Simulation summary

According to HSE06, V_O–2H complex near the interface of a-Al₂O₃ on a-SiO₂ (depth in a-Al₂O₃ = 0.6 Å, relative to interface 1) (remark: one site in one model; a lower structure may be missing; the passivant doesn't stay bonded at the defect; includes a wider rearrangement of the stack; an unsure charge correction; its depth differs with its charge; not checked against measurements) has a binding energy relative to 2 separated H interstitials 3.6 Å deep in amorphous SiO₂ (positive for binding), with the Fermi level at the a-Al₂O₃ VBM of -0.39 eV.